Computed values

Within r2SCAN, the (110) surface of CsRbAuP in Ama2 (12.2 Å film) is found to have an average nearest-neighbor distance of 2.909 Å, a film thickness (nucleus to nucleus) of 13.61 Å and a minimum interatomic distance of 2.337 Å. A nanosheet of monoclinic TcCl3 in C2/m, No. 12 (2 layers) was studied in r2SCAN+D3(BJ), where its average nearest-neighbor distance equals 2.361 Å, its distance between the outermost atomic planes equals 9.318 Å and its mean spacing of neighbouring layers equals 5.993 Å. Within r2SCAN, the (110) surface of TiPdNiAl in F-43m (6.4 Å film) is found to have an average nearest-neighbor distance of 2.524 Å, a film thickness (nucleus to nucleus) of 4.312 Å and a minimum interatomic distance of 2.430 Å. the hexagonal CoNiGe(10-10) surface in P-62m, No. 189 (17.1 Å film) was studied in r2SCAN, where its average nearest-neighbor distance equals 2.384 Å, its film thickness (nucleus to nucleus) equals 15.53 Å and its minimum interatomic distance equals 2.337 Å. Within r2SCAN, the tetragonal V5W2Cr(100) surface in I4/mmm, No. 139 (4.2 Å film) is found to have an average nearest-neighbor distance of 2.396 Å, a film thickness (nucleus to nucleus) of 2.185 Å and a minimum interatomic distance of 2.275 Å. the tetragonal BaIn3Bi(100) surface in I4mm, No. 107 (9.8 Å film) was studied in PBEsol, where its average nearest-neighbor distance equals 3.108 Å and its minimum interatomic distance equals 2.879 Å. The (010) surface of Mo2N3 in Cm (4.3 Å film) was studied in r2SCAN, where its average nearest-neighbor distance equals 1.914 Å, its film thickness (nucleus to nucleus) equals 2.745 Å and its minimum interatomic distance equals 1.835 Å. Within PBEsol, the tetragonal ScMnGe(001) surface in I4/mmm, No. 139 (20.1 Å film) is found to have an average nearest-neighbor distance of 2.567 Å, a film thickness (nucleus to nucleus) of 17.50 Å and a minimum interatomic distance of 2.486 Å. Within HSE06, the rhombohedral SrCaNI(11-20) surface in R-3m, No. 166 (3.9 Å film) is found to have an average nearest-neighbor distance of 2.554 Å, a film thickness (nucleus to nucleus) of 3.001 Å and a minimum interatomic distance of 2.228 Å. Within HSE06, the monoclinic Al5As3Sb2(010) surface in Cm, No. 8 (4.2 Å film) is found to have an average nearest-neighbor distance of 2.440 Å, a film thickness (nucleus to nucleus) of 3.105 Å and a minimum interatomic distance of 2.386 Å. A (10-10) slab of Na3Sr3Sb2Bi (about 14 Å thick (on the ordered crystal's own axes), with Ba for the outermost Sr) was studied in PBEsol, where its average nearest-neighbor distance equals 3.182 Å, its distance between the outermost atomic planes equals 13.18 Å and its distance from a substituent to the closest unsubstituted atom of the slab equals 3.235 Å. the monoclinic Ca3Ni2Ga4(010) surface in C2/m, No. 12 (4.3 Å film) was studied in r2SCAN, where its average nearest-neighbor distance equals 2.526 Å, its film thickness (nucleus to nucleus) equals 2.740 Å and its minimum interatomic distance equals 2.288 Å.